- CaMgCu4Si2Se6Te2 (Cm, #8): hybrid DFT (HSE06) electron effective mass 0.19 m_e
- Pb8S4TeSe3, sheet: DFT (PBEsol) electron effective mass 0.14 m_e
- CsRbHg3Sn2S8 (P1, #1): DFT (LDA) electron effective mass 0.29 m_e
- InGaAl2P2As2 (Cm, #8): DFT (PBEsol) electron effective mass 0.17 m_e
- Sn2Pt2SSe7 (Cm, #8): hybrid DFT (HSE06) (remark: doubtful) electron effective mass 0.48 m_e
- FrRb2Br3 (P-3m1, #164): r²SCAN+SOC electron effective mass 0.38 m_e
- K2PdTe2 (Cmc2_1, #36): DFT (PBEsol) electron effective mass 0.47 m_e
- Be2Ge2PSbAs2 (C2, #5): r²SCAN+rVV10 electron effective mass 0.32 m_e
- CaNb2O6 (C2/m, #12): DFT (r2SCAN) electron effective mass 1.22 m_e
- MgCd4Se2Te3 (R3m, #160): HSE03 electron effective mass 0.13 m_e
- BaPb3Mg2F12 (Amm2, #38): DFT (r2SCAN) (remark: doubtful) electron effective mass 1.01 m_e
- K2SCl6 (C2/m, #12): PBEsol+D3 (remark: doubtful) electron effective mass 0.46 m_e
- MgAl2Se4 (I-42m, #121): DFT (LDA) electron effective mass 0.18 m_e
- CaMgMo2O8 (P422): DFT (PBEsol) electron effective mass 1.84 m_e
- Sr3SeTeS (C2/m, #12): DFT (r2SCAN) (remark: doubtful) electron effective mass 0.39 m_e
- HfSeH2 (R-3m, #166), free-standing 2D crystal, number of layers: 2: r²SCAN+rVV10 electron effective mass 0.69 m_e